{"formula": "interstitial O in a-InGaZnO4 cooled at a rate of 270 K ps⁻¹", "case": "at a site where it rests at charge 0 as a peroxide ion, with O bonded to Zn at 2.00 Å, In at 2.09 Å, and O bonded to In at 2.12 Å, Zn at 2.27 Å, Zn at 2.32 Å", "xc": "DFT-HSE06", "remark": "a learned potential made the glass; not checked against measurements, and a related check on crystals missed; a single hole may be bound too weakly; one site in one model; includes a lasting rearrangement of the glass", "transition level below conduction band (0/-1) [eV]": 1.36, "transition level below conduction band (-1/-2) [eV]": 0.86, "transition level above valence band (0/-1) [eV]": 0.90, "transition level above valence band (-1/-2) [eV]": 1.40}
{"formula": "self-trapped holes (a peroxide at charge +2) in amorphous In-Ga oxide (In:Ga = 3:1)", "case": "on atoms within a few Å of an O site at the top of the valence band, originally bonded to In at 2.01 Å, In at 2.09 Å, In at 2.11 Å", "xc": "HISS", "remark": "a learned potential made the glass; not checked against measurements, and a related check on crystals missed; a single hole may be bound too weakly; one site in one model", "transition level below conduction band (+2/+1) [eV]": 1.10, "transition level below conduction band (+1/0) [eV]": 2.06, "transition level above valence band (+2/+1) [eV]": 2.14, "transition level above valence band (+1/0) [eV]": 1.19}